{"compound": "the reaction CoHCl* + H* → CoCl* + H2* on Al/Co-terminated CoAl(110)", "method": "rev-vdW-DF2", "remark": "this method missed its lab check; the program warned about an electronic state; only an estimate, as no saddle converged; the top lies below the separated reactants or products", "activation barrier from reactants adsorbed at infinite separation [eV]": 1.09}
{"compound": "Ge(100)-(2×1) with H-Ge-Ge-H surface dimers (one H per dimer atom)", "system": "butanethiol adsorbed, 1.28 nm² cell", "method": "transition-state theory on HSE06-D3(BJ)//r²SCAN+rVV10", "remark": "not checked against measurements", "log10[k_des,mol (s⁻¹)] at 150 °C": 11.6, "log10[k_des,mol (s⁻¹)] at 250 °C": 12.6}
{"compound": "In(CH3)3···SiH2 reactant complex on the gas-phase insertion pathway to In(SiH2CH3)(CH3)2", "system": "singlet", "method": "ωB97X-D3(BJ)", "scissile In–C bond distance [angstrom]": 2.19, "Mayer bond index of the In-C bond that the reaction cleaves": 0.87, "In–Si separation for the bond created by the reaction [angstrom]": 4.60, "In–Si Mayer BO (bond made in the reaction)": 0.05, "Si–C separation for the bond created by the reaction [angstrom]": 2.50, "Si–C Mayer BO (bond made in the reaction)": 0.32}
{"compound": "Q³ α-cristobalite SiO2(101) surface (4.9 SiOH nm⁻²)", "system": "band of the antisymmetric Hf-Cl stretch of Cl bonded to Hf (one mode per cell) at the reacting site before the step O-HfCl3* + NH3 → O-HfCl2(NH2)* + HCl (earlier: HfCl4 binds at O-H and loses Cl as HCl), 1.6 nm² cell", "method": "rev-vdW-DF2", "d_avg of the bonds involved in the stretching mode [angstrom]": 2.373}
{"compound": "gas-phase reaction Co(guan)3 → Co(guan)2 + guan", "system": "guan: N,N'-diisopropyl-2-dimethylamidoguanidinato", "method": "ωB97M(2)//PBE0-D3(BJ)", "remark": "not checked against measurements; the functionals disagree widely; far from the other functionals; a ground state's spin is unsure", "bond-breaking enthalpy at 298 K [kJ mol⁻¹]": 215.3}
{"compound": "bare (0001) face of beta-Si3N4", "system": "surface Si atom (bonded to 3 N, and to Cl of the adsorbate; 0.3 Å below the adsorbate-free surface's top heavy atom) beside reacted BCl3 (split into BCl2 (on N and Si) and Cl (on Si)), coverage 0.67 per nm²", "method": "PBEsol ΔSCF on r²SCAN+rVV10 geometries", "remark": "its lab check passed, but had no case like this; the surface is metastable, as it has a lower form; other products may be lower", "binding energy Eb of the silicon 2p3/2 level with respect to the vacuum level of the surface without adsorbates (calibrated to one measured line) [eV]": 107.20, "EB(Si 2p3/2) − EB(substrate Si 2p3/2) [eV]": 0.47}
{"compound": "cleavage of the Ga–P bond by aqueous HF2⁻ in the Ga(OH)2(H2O)-PH2 cluster model of GaP", "system": "3 further explicit waters, etchant at 1 mol/L, a path on which the metal first binds the new group", "method": "PBE0-D3(BJ)/SMD//B3LYP-D4", "remark": "this method missed its lab check; the change with temperature is unreliable; the metal has fewer neighbors than in many solids, so may react far more easily than its film; the metal may hold too few waters; ωB97M-V's barriers on metals are below measured ones", "log10 of the pseudo-first-order Eyring rate constant per bond in s⁻¹ at 80 °C and 1 mol/L etchant": 2.8}
{"compound": "clean m-HfO2(-111)", "system": "etch step SF6(g) → 3 F (each on 1 Hf) + SF3 (near the surface, with no covalent bond to it), where the SF3 is held as a cation (SF6 breaking its S-F bond), 1.31 nm² cell", "method": "rev-vdW-DF2//r²SCAN+rVV10", "remark": "not checked against measurements; its electronic state is in doubt; the path was followed in a higher electronic state", "ΔE_rxn (separated reactants → product) [eV]": -0.69}
{"compound": "Ru(0001) (clean surface)", "system": "reaction Hf(NEtMe)4 → C12H31HfN4* + H* (by C-H scission; Hf(NEtMe)4 = tetrakis(ethylmethylamido)hafnium) at a full inhibitor layer of pyridine (bound by pyridine → pyridine*; 2.5 per nm²), 1.57 nm² cell", "method": "optB88-vdW//r²SCAN+rVV10", "remark": "not checked against measurements; the inhibitors move aside, over an unknown barrier", "apparent barrier (transition state vs. separated reactants) [eV]": -0.24, "activation barrier relative to the adsorbed state [eV]": 0.51, "shift of the transition-state energy by the inhibitor, inhibited less uninhibited surface, each at its best site [eV]": 2.39, "energy of the adsorbed products relative to the separated reactants [eV]": -0.69}
{"compound": "interstitial O in a stack of amorphous Ta2O5 between TiN(001) electrodes", "system": "2.2 Å inside the electrode from interface 1, 8.6×10¹³ per cm²", "method": "LAK", "remark": "one site in one model; the defect moves or rebonds away from this site; not checked against measurements", "formation energy at the metal gate Fermi level, chemical potential from O2 molecules [eV]": 0.55}
{"compound": "zinc-blende InP", "space_group": "F-43m", "system": "interstitial Ni", "method": "DD-RSH-CAM", "shortest Ni–P bond length, q = +2 [angstrom]": 2.50, "shortest Ni–P bond length, q = +1 [angstrom]": 2.50}
{"compound": "Mo(110) with 0.9 Cl/nm² on the terrace", "system": "etch step *MoCl2 + *Cl → MoCl3(g) (the Mo is an adatom, and takes Cl from the terrace), 1.12 nm² cell", "method": "r²SCAN+rVV10", "remark": "other bonds change too; the open-shell product is less sure", "ZPVE correction to the reaction energy to the isolated products [eV]": -0.04}
{"compound": "InGaZnO4 in the amorphous state", "system": "H atom (neighbours Ga at 1.56 Å (which has 3 O); nearest O at 2.45 and 2.49 Å) at an O vacancy holding two H (charge +1; as one H on metal and a hydroxyl; the missing O was bonded to 1 In and 2 Ga; nearest metals Ga at 2.0 Å, Ga at 2.2 Å, In at 2.3 Å, Zn at 2.9 Å and Zn at 3.0 Å)", "method": "HSE06 on r²SCAN geometries", "remark": "not checked against measurements; a learned potential made the glass; it may ionize in a larger cell; this form is never the stable one in HSE06", "¹H isotropic hyperfine parameter a [MHz]": 24.8, "principal ¹H hyperfine coupling constant of least magnitude [MHz]": 20.2, "¹H A-tensor principal value (middle by absolute value) [MHz]": 21.2, "A_max(¹H) (hyperfine principal value of largest magnitude) [MHz]": 33.1}
{"compound": "two-atom system of uncharged Mo and Pb in free space", "system": "lowest electronic state found, relative to the separate atoms", "method": "scalar-relativistic CCSD(T)", "remark": "not checked against measurements; lacks spin-orbit coupling, which matters here", "pair interaction energy at an interatomic distance of 1.1 Å [eV]": 191.5, "pair interaction energy at an interatomic distance of 1.2 Å [eV]": 127.6, "pair interaction energy at an interatomic distance of 1.3 Å [eV]": 85.98, "pair interaction energy at an interatomic distance of 1.4 Å [eV]": 58.30, "pair interaction energy at an interatomic distance of 1.5 Å [eV]": 39.29, "pair interaction energy at an interatomic distance of 1.6 Å [eV]": 26.18}
{"compound": "CF4 adsorbed on silicon (100)-(2×1) with one NH2 and one H on every dimer, the NH2 groups lined up on the same side of the row", "system": "coverage 0.85 per nm², intact", "method": "HSE06-D3//r²SCAN+rVV10", "remark": "not checked against measurements", "adsorption energy, negative when adsorption is favourable [eV]": -0.13}
{"compound": "a-In–Ga–Zn–O with cation ratio In:Ga:Zn = 1:1:4", "system": "O atom (neighbours Ga at 1.83 Å (which has 3 O), Zn at 1.99 Å (5 O), Zn at 2.07 Å (4 O), Zn at 2.14 Å (5 O); 2.78 Å from the defect) at interstitial H (charge -1; as H on metal; nearest metals Ga at 1.6 Å, Zn at 2.6 Å, Zn at 2.9 Å, Zn at 3.0 Å and Zn at 3.0 Å)", "method": "LAK on r²SCAN geometries", "remark": "such values missed their lab check; a learned potential made the glass; usually not the lowest form at this charge", "oxygen-17 quadrupolar coupling C_Q [MHz]": -3.64, "electric field gradient asymmetry parameter": 0.60}